Simulation summary

DFT-r2SCAN predicts that an In atom (bonded to 5 O and 1 H; to 6 O without the defect; 2.20 Å from the defect) at an O vacancy holding one H (charge -1; as H on metal; the missing O was bonded to 2 In, 1 Ga and 1 Zn; nearest metals Zn at 1.8 Å, Ga at 2.0 Å, In at 2.2 Å, In at 2.6 Å and In at 3.3 Å) in amorphous multicomponent oxide with In, Ga and Zn cations in a mole ratio of 3:2:1 (remark: such values missed their lab check, which had only other elements; a learned potential made the glass; it may ionize in a larger cell; metals trap two of the electrons, and in HSE06 such forms are almost never as stable as charge +1; includes a lasting rearrangement of the glass) has a quadrupole coupling constant C_Q of ¹¹⁵In of 247 MHz and an asymmetry parameter of the nuclear quadrupole interaction of 0.13.

G0W0@ωB97X-D3(BJ)//ωB97X-D3(BJ) predicts that gaseous HfCl3(OCH2CF3) (name: trichloro(2,2,2-trifluoroethoxo)hafnium) (remark: not checked against measurements) has an ionisation energy of occupied level 1, counted from the highest, degenerate levels grouped of 11.9 eV, an ionisation energy of occupied level 2, counted from the highest, degenerate levels grouped of 11.9 eV, an ionisation energy of occupied level 3, counted from the highest, degenerate levels grouped of 12.5 eV, an ionisation energy of occupied level 4, counted from the highest, degenerate levels grouped of 12.6 eV, an ionisation energy of occupied level 5, counted from the highest, degenerate levels grouped of 13.0 eV and an ionisation energy of occupied level 6, counted from the highest, degenerate levels grouped of 13.0 eV.

LAK ΔSCF on r2SCAN geometries predicts that a Zn atom (neighbours O at 1.98, 1.99 and 2.01 Å; H at 1.66 Å; nearest metal Zn at 2.69 Å; 1.66 Å from the defect) at an O vacancy holding two H (charge +2; as one H on metal and a hydroxyl; the missing O was bonded to 4 Zn; nearest metals Zn at 1.9 Å, Zn at 2.0 Å, Zn at 2.2 Å, Zn at 2.4 Å and Zn at 2.7 Å) in amorphous In-Zn-O with In:Zn = 1:5 (remark: not checked against measurements; a learned potential made the glass; without the cell's charged background, about 0.2 eV higher per unit of positive charge) has a ΔBE(Zn 2p) relative to the Zn mean in the defect-free film of 0.36 eV.

HSE06 on r2SCAN geometries gives a Ga atom (bonded to 4 O; 3.95 Å from the defect) at interstitial H (charge +1; as a hydroxyl; nearest metals Ga at 2.4 Å, Ga at 2.4 Å, Ga at 2.5 Å, Ga at 2.9 Å and Zn at 3.1 Å) in amorphous Ga-Zn-O with Ga:Zn = 5:1 (remark: such values missed their lab check; a learned potential made the glass) a NQCC C_Q for Ga-71 of -21.5 MHz.

DFT-r2SCAN predicts that interstitial hydrogen near the interfaces of a Hf0.5Zr0.5O2/SiO2 bilayer dielectric on Si(001) (d = 0.6 Å into a-SiO2 from the first SiO2/Hf0.5Zr0.5O2 interface (interface 2), 1×O in the +1 state, 1×Hf in the -1 state) (remark: one site in one model; one charge is only metastable; the H stays a proton, with its electrons on the stack's own atoms; its depth differs with its charge; the same calculation in HSE06 missed its lab check) has a defect level (0/-1) above E_V of silicon of -0.67 eV.

LAK with a full core hole on r2SCAN geometries gives an O atom (neighbours Ga at 1.88 Å (which has 4 O), Ga at 1.91 Å (4 O), In at 2.18 Å (5 O), In at 2.26 Å (5 O)) in amorphous In-Ga oxide (In:Ga = 1:1) (defect-free, quenched sample 8, 1 eV broadening, energy scale calibrated to ZnO's measured peak) (remark: such values missed their lab check; a learned potential made the glass) a leading-edge position of the O K-edge XAS at σ_abs = 0.25 Mb of 533.08 eV, an absorption-weighted mean photon energy ⟨E⟩ at the O K edge from 528 to 548 eV of 538.75 eV, an energy position of peak 1 of 3 in the O K-edge X-ray absorption near-edge structure of 534.8 eV, an absorption peak position E_peak at the O K edge (peak 2 of 3) of 536.9 eV and an oxygen K-edge NEXAFS peak position (3rd peak out of 3) of 541.0 eV.

transition-state theory on RPBE with r2SCAN+rVV10's prefactor gives a single Hf adatom at an A step (with a square microfacet) of Os(0001) (remark: the same calculation in r2SCAN+rVV10 missed its lab check on barriers) a hop frequency per pathway on the terrace at 25 °C of 560000 s⁻¹, a hop frequency per pathway on the terrace at 100 °C of 1.2e+07 s⁻¹, a hop frequency per pathway on the terrace at 250 °C of 3.7e+08 s⁻¹ and a hop frequency per pathway on the terrace at 400 °C of 2.5e+09 s⁻¹.

r2SCAN+rVV10 predicts that initially bare Nb(110), after adsorbing 3.3 H per nm² (0.92 nm² cell) (remark: from a provisional projection) has a bond-averaged H-Nb ICOHP for added H atoms with Nb coordination number 3 of -1.65 eV and an average H–Nb ICOBI of added H atoms coordinated to 3 Nb of 0.25.

HSE06 on r2SCAN+rVV10 geometries gives GaN:Zn,Mo (37.5 and 12.5 cat%, respectively), layered hexagonal structure with the layers fixed flat (relaxed lattice parameters and positions (zero stress), one Ga24Zn18Mo6N48 SQS, no configurational averaging) (remark: not checked against measurements; an electronic state is unsure) a VBO vs. wurtzite phase, anion-site alignment of -0.06 eV and a shift of the conduction band minimum from its wurtzite-phase value, referenced to the anions of -0.11 eV.

RPBE on rescaled r2SCAN geometries gives a free-standing [100] NW (diameter 0.93 nm) of Mo2N (dimolybdenum nitride) (I4_1/amd, no. 141) (24 atoms per unit cell, composition Mo16N8) (remark: this method missed its lab check on elements' work functions) a work function Φ of 3.59 eV.

finite-field PBEsol gives those unreacted Si-H bonds that were held in place (7 per cell) around the step Si-H* + MoO2Cl2 → Si-MoO2Cl* + HCl on fully H-covered Si(110) surface (one terminal H per first-layer Si) (cell area 1.3 nm²) (remark: not checked against measurements; another conformer than in r2SCAN+rVV10; each bond is taken as a local mode) a total IR int. of their str. modes (before step, out-of-plane E-field) of 55 km/mol.

r2SCAN+rVV10 gives a gain peak (mostly the O-H stretch of OH bonded to Hf and Si) in the infrared difference spectrum (after less before, reacting groups only, field normal to the surface, 20 cm-1 line width) of the step O-HfBr3* + H2O → O-HfBr2(OH)* + HBr (earlier: HfBr4 binds at O-H and loses Br as HBr) on α-cristobalite SiO2(101) with 4.9 single silanols per nm² (1.6 nm² cell) (remark: not checked against measurements; the product may have lower forms) a ΔI_IR gained per cell (equal-height single line) of 1.4 km/mol.